r2SCAN meta-GGA predicts that CsH5P2O8 (space group P-1) (-1.5% biaxial strain in the (100) plane) has a longest distance from H to its first shell of neighbours of 1.051 Å. rVV10 gives C5H7N11O6 (space group P-1, #2) (at p = 2 GPa) a longest distance from H to its first shell of neighbours of 1.081 Å and a change in volume of -8.060 %. r2SCAN+D3(BJ) gives C7H8S (space group P21, #4) ((010) in-plane biaxial strain of +2.4%) a longest distance from H to its first shell of neighbours of 1.348 Å and a strain normal to the (010) plane of -2.774 %. r2SCAN+rVV10 predicts that Sn2H2Cl4 (space group P21/c, #14) (at p = 0.5 GPa) has a longest distance from H to its first shell of neighbours of 1.697 Å and a change in volume of -4.381 %.